A Ga atom (with a share of the trapped electrons; neighbours O at 1.82, 1.84 and 1.86 Å; nearest metal Ga at 2.37 Å; 1.73 Å from the defect) at an O vacancy (charge 0; the missing O was bonded to 3 Ga; nearest metals Ga at 1.7 Å, Ga at 1.9 Å, Ga at 2.4 Å, Ga at 2.8 Å and Zn at 3.3 Å) in a-InGaZnO4 obtained at a quenching rate of 3 K ps⁻¹ was studied in r2SCAN ΔSCF (remark: not checked against measurements; a learned potential made the glass), where its core-level Ga 2p binding-energy shift (relative to its element's mean in the defect-free film) equals -0.52 eV.